Be2B7N7Te2 (#143)
functional: DFT (r2SCAN)
ΔHf: -1.15 eV atom⁻¹

Pd33Se4 (#65)
functional: r2SCAN+rVV10
ΔHf: -0.04 eV atom⁻¹

AlOI (#29)
functional: HSE06+D3
ΔHf: -2.03 eV atom⁻¹

Ru2Ta (#139)
functional: DFT (r2SCAN)
ΔHf: -0.11 eV atom⁻¹

Pt17CaS36 (#10)
functional: HSE06+D3
ΔHf: -0.43 eV atom⁻¹

Cd2AgTlSe4 (#121)
functional: DFT (r2SCAN)
ΔHf: -0.50 eV atom⁻¹

Al8CO4N4 (#1)
functional: DFT (r2SCAN)
ΔHf: -2.10 eV atom⁻¹

B5AsP4 (#82)
functional: r2SCAN+rVV10
ΔHf: -0.42 eV atom⁻¹

Zr2Hf2MgLi6N8 (#166)
functional: DFT (r2SCAN)
ΔHf: -1.39 eV atom⁻¹

MgLi2K4SiAs4 (#121)
functional: r2SCAN+rVV10
ΔHf: -0.69 eV atom⁻¹

Bi3Ba7O2 (#139)
functional: r2SCAN+rVV10
ΔHf: -1.73 eV atom⁻¹

Al (#164)
functional: DFT (r2SCAN)
ΔHf: 0.06 eV atom⁻¹